According to r2SCAN on r2SCAN+rVV10 geometries, an I atom (bonded to C, and to Hf of the surface) of intact adsorbed EtI on amorphous HfO₂ with 6.7 OH groups/nm² (surface coverage 0.84 nm⁻²) (remark: one small patch, and a learned potential made the glass) has a Bader atomic charge q(I) in the electronic ground state of -0.06 e, an I Bader charge (core-hole state, incl. hole charge) of 0.42 e and a core-hole-induced increase in the adsorbate's Bader electron count (overestimates CT) of 0.12.
According to r2SCAN on r2SCAN+rVV10 geometries, an I atom (bonded to 2 Ru and Al of the surface) of reacted SiH2I2 (split into SiH (on Ru), H (on Ru), I (on Ru) and I (on Al and Ru)) on clean RuAl(110) surface (surface coverage 1.00 nm⁻²) (remark: other products may be lower) has a Bader atomic charge q(I) in the electronic ground state of -0.33 e, an I Bader charge (core-hole state, incl. hole charge) of -0.01 e and a core-hole-induced increase in the adsorbate's Bader electron count (overestimates CT) of 0.78.
At the r2SCAN on r2SCAN+rVV10 geometries level, an I atom (in H2ISi; bonded to Si; accepting an H bond from O) of the adsorbed product of the step O-H* + SiH2I2 → O-SiH2I* + HI on (101) surface of α-cristobalite SiO₂ with a single-silanol density of 4.9 nm⁻² (surface coverage 0.61 nm⁻²) (remark: the product may have lower forms) shows a Bader atomic charge q(I) in the electronic ground state of -0.60 e, an I Bader charge (core-hole state, incl. hole charge) of 0.13 e and a core-hole-induced increase in the adsorbate's Bader electron count (overestimates CT) of 0.12.
At the DFT (r2SCAN) level, iodine on a sulfur site at an I2-type (0001) stacking fault in CdS (space group P6₃mc) (defect charge of +1) shows an iodine Bader net charge at the nearest site to the fault plane of -0.46 e, a dNN(I), site closest to fault plane of 2.967 angstrom, a Bader charge of I far from the fault of -0.47 e and a shortest bond length of I in the bulk-like region away from the fault of 2.968 angstrom.
According to r2SCAN on r2SCAN+rVV10 geometries, an I atom (bonded to Ti, and to Ru of the surface) of intact adsorbed TiI4 on O-precovered Ru(0001) (0.25 ML, hcp sites, 2×2) (surface coverage 0.99 nm⁻²) (remark: partly dissociated, with a bond stretched by over 18%; at best metastable, as a reacted form is lower; a bond of the surface opens) has a Bader atomic charge q(I) in the electronic ground state of -0.32 e, an I Bader charge (core-hole state, incl. hole charge) of 0.05 e and a core-hole-induced increase in the adsorbate's Bader electron count (overestimates CT) of 0.76.
At the r2SCAN on r2SCAN+rVV10 geometries level, an I atom (bonded to H, and to Co of the surface) of intact adsorbed HI on bare CoSi2(111), ending in a Si-Co-Si trilayer (coverage 0.91 per nm²) (remark: at best metastable, as a reacted form is lower) shows a Bader atomic charge q(I) in the electronic ground state of 0.19 e, an I Bader charge (core-hole state, incl. hole charge) of 0.32 e and a core-hole-induced increase in the adsorbate's Bader electron count (overestimates CT) of 0.80.
According to r2SCAN on r2SCAN+rVV10 geometries, an I atom (bonded to Si) of intact adsorbed SiH2I2 on amorphous Si₃N₄ with areal densities of 4.3 × 10¹⁴ NH₂/cm² and 4.3 × 10¹⁴ NH/cm² (surface coverage 0.86 nm⁻²) (remark: one small patch, and a learned potential made the glass; the surface is metastable, as it has a lower form; partly dissociated, with a bond stretched by over 18%) has a Bader atomic charge q(I) in the electronic ground state of -0.58 e, an I Bader charge (core-hole state, incl. hole charge) of 0.11 e and a core-hole-induced increase in the adsorbate's Bader electron count (overestimates CT) of 0.15.
At the DFT (r2SCAN) level, vacancy-trapped iodine in W (space group Im3̄m) (I coordinated by 14 W) shows a Bader charge on I of -0.56 e and a V_Bader(I) of 19.4 Å^3.
According to DFT (r2SCAN), interstitial I (Iᵢ) diffusion in ScAl₃ (space group Pm3̄m) (between jumps I replaces a lattice Al and forces it out, taken at the rate-limiting saddle for 3D migration, where I adjoins 6 Al and 2 Sc and host Al lies off the regular sites) has a Bader charge on I of -1.57 e and a V_Bader(I) of 29.4 Å^3.